Computed values

| Crystal | Case | Method | Remark | Result |
|---|---|---|---|---|
| underdense amorphous InGaZnO₄ of density 5.53 g/cm³ | O atom (bonded to 2 In and 1 Zn; 3.86 Å from the defect) at an O vacancy holding two H (charge 0; as two H on metals; the missing O was bonded to 4 In; nearest metals In at 2.1 Å, In at 2.3 Å, In at 2.3 Å, In at 2.5 Å and Zn at 3.5 Å) | r²SCAN | such values missed their lab check; a learned potential made the glass; the structure isn't a minimum in HSE06 | oxygen-17 quadrupolar coupling C_Q 5.19 MHz; η_Q 0.44 |
| a-In–Ga–Zn–O with cation ratio In:Ga:Zn = 2:1:1 | O atom (bonded to 2 Ga and 1 Zn at 1.88 to 1.95 Å), no defects, quench #7 | LAK on r²SCAN geometries | such values missed their lab check; a learned potential made the glass; the sign means little, as η is near 1 | oxygen-17 quadrupolar coupling C_Q -2.97 MHz |
| amorphous Ga₂O₃ (a-Ga₂O₃) | O atom (bonded to 2 Ga; to 3 Ga without the defect; 2.11 Å from the defect) at an O vacancy (charge +2; the missing O was bonded to 3 Ga; nearest metals Ga at 1.9 Å, Ga at 2.0 Å, Ga at 2.1 Å, Ga at 2.7 Å and Ga at 2.9 Å) | LAK on r²SCAN geometries | such values missed their lab check; a learned potential made the glass | oxygen-17 quadrupolar coupling C_Q 4.66 MHz |
| amorphous In-Zn oxide (In:Zn = 5:1) | O atom (bonded to 3 In and 1 Zn at 2.15 to 2.39 Å), defect-free, quenched sample 2 | r²SCAN | such values missed their lab check; a learned potential made the glass | oxygen-17 quadrupolar coupling C_Q 1.69 MHz; η_Q 0.86 |
| a-In–Ga–Zn–O with cation ratio In:Ga:Zn = 1:2:1 | O atom (bonded to 1 In and 2 Ga at 1.81 to 2.20 Å), no defects, quench #4 | r²SCAN | such values missed their lab check; a learned potential made the glass | oxygen-17 quadrupolar coupling C_Q -3.81 MHz; η_Q 0.79 |
| a-In–Ga–Zn–O with cation ratio In:Ga:Zn = 5:1:3 | O atom (bonded to 1 In and 3 Zn at 1.90 to 2.21 Å), no defects, quench #1 | r²SCAN | such values missed their lab check; a learned potential made the glass | oxygen-17 quadrupolar coupling C_Q -2.51 MHz; η_Q 0.88 |
| a-InGaO (In:Ga = 1:1) | O atom (bonded to 1 In and 2 Ga; 3.98 Å from the defect) at an O vacancy holding one H (charge +1; as H on metal; the missing O was bonded to 3 In; nearest metals In at 2.0 Å, In at 2.1 Å, In at 2.5 Å, Ga at 3.2 Å and In at 3.5 Å) | r²SCAN | such values missed their lab check; a learned potential made the glass | oxygen-17 quadrupolar coupling C_Q 6.23 MHz; η_Q 0.34 |
| a-In–Ga–Zn–O with cation ratio In:Ga:Zn = 4:2:3 | O atom (bonded to 1 In, 1 Ga and 1 Zn; to 2 In, 1 Ga and 1 Zn without the defect; 3.26 Å from the defect) at an O vacancy holding two H (charge 0; as two H on metals; the missing O was bonded to 4 In; nearest metals In at 2.1 Å, In at 2.2 Å, In at 2.6 Å, In at 2.6 Å and In at 3.3 Å) | HSE06 on r²SCAN geometries | such values missed their lab check; a learned potential made the glass | oxygen-17 quadrupolar coupling C_Q 3.86 MHz |
| a-In–Ga–Zn–O with cation ratio In:Ga:Zn = 4:1:1 | O atom (bonded to 4 In; 3.12 Å from the defect) at an O vacancy holding one H (charge -1; as H on metal; the missing O was bonded to 2 In and 1 Ga; nearest metals In at 1.7 Å, In at 1.8 Å, In at 2.1 Å, In at 3.0 Å and In at 3.6 Å) | HSE06 on r²SCAN geometries | such values missed their lab check; a learned potential made the glass; it may ionize in a larger cell; metals trap two of the electrons, and in HSE06 such forms are almost never as stable as charge +1 | oxygen-17 quadrupolar coupling C_Q -3.12 MHz |
| a-In–Ga–Zn–O with cation ratio In:Ga:Zn = 1:1:2 | O atom (bonded to 1 In and 3 Zn; 3.41 Å from the defect) at an O vacancy holding two H (charge +2; as one H on metal and a hydroxyl; the missing O was bonded to 1 In, 1 Ga and 2 Zn; nearest metals In at 2.0 Å, Zn at 2.2 Å, Zn at 2.4 Å, Ga at 2.6 Å and Zn at 3.5 Å) | LAK on r²SCAN geometries | such values missed their lab check; a learned potential made the glass; includes a lasting rearrangement of the glass | oxygen-17 quadrupolar coupling C_Q -2.94 MHz |
| a-GaZnO (Ga:Zn = 5:1) | O atom (bonded to 3 Ga; 2.87 Å from the defect) at an O vacancy (charge 0; the missing O was bonded to 2 Ga and 2 Zn; nearest metals Ga at 1.5 Å, Ga at 1.7 Å, Zn at 2.5 Å, Zn at 2.6 Å and Ga at 3.3 Å) | r²SCAN | such values missed their lab check; a learned potential made the glass | oxygen-17 quadrupolar coupling C_Q 3.94 MHz; η_Q 0.57 |
| a-In–Ga–Zn–O with cation ratio In:Ga:Zn = 2:3:1 | O atom (bonded to 2 In and 1 Ga; 3.56 Å from the defect) at interstitial H (charge +1; as a hydroxyl; nearest metals Ga at 2.6 Å, In at 2.6 Å, Ga at 2.7 Å, In at 2.8 Å and In at 3.0 Å) | r²SCAN | such values missed their lab check; a learned potential made the glass | oxygen-17 quadrupolar coupling C_Q 5.29 MHz; η_Q 0.56 |
| amorphous In-Ga oxide (In:Ga = 1:2) | O atom (bonded to 1 In and 2 Ga; 2.72 Å from the defect) at an O vacancy holding one H (charge -1; as H on metal; the missing O was bonded to 4 In; nearest metals In at 2.0 Å, In at 2.1 Å, In at 2.2 Å, In at 2.8 Å and Ga at 3.3 Å) | LAK on r²SCAN geometries | such values missed their lab check; a learned potential made the glass; metals trap two of the electrons, and in HSE06 such forms are almost never as stable as charge +1; the sign means little, as η is near 1 | oxygen-17 quadrupolar coupling C_Q -4.21 MHz |
| a-In–Ga–Zn–O with cation ratio In:Ga:Zn = 3:1:1 | O atom (bonded to 2 In and 2 Zn; 3.83 Å from the defect) at interstitial H (charge -1; as H on metal; nearest metals Ga at 1.7 Å, In at 1.8 Å, Zn at 2.7 Å, In at 3.2 Å and In at 3.3 Å) | HSE06 on r²SCAN geometries | such values missed their lab check; a learned potential made the glass; usually not the lowest form at this charge | oxygen-17 quadrupolar coupling C_Q 4.43 MHz |
| a-In–Ga–Zn–O with cation ratio In:Ga:Zn = 3:1:2 | O atom (bonded to 4 In; 3.14 Å from the defect) at an O vacancy holding one H (charge +1; as H on metal; the missing O was bonded to 3 In and 1 Zn; nearest metals Zn at 2.0 Å, In at 2.2 Å, In at 2.5 Å, In at 2.5 Å and In at 3.6 Å) | LAK on r²SCAN geometries | such values missed their lab check; a learned potential made the glass | oxygen-17 quadrupolar coupling C_Q 2.46 MHz |
| amorphous In₂O₃ (a-In₂O₃) | O atom (bonded to 4 In; 3.62 Å from the defect) at an O vacancy holding two H (charge +2; as one H on metal and a hydroxyl; the missing O was bonded to 4 In; nearest metals In at 1.9 Å, In at 2.2 Å, In at 2.3 Å, In at 2.5 Å and In at 3.7 Å) | LAK on r²SCAN geometries | such values missed their lab check; a learned potential made the glass | oxygen-17 quadrupolar coupling C_Q 3.20 MHz |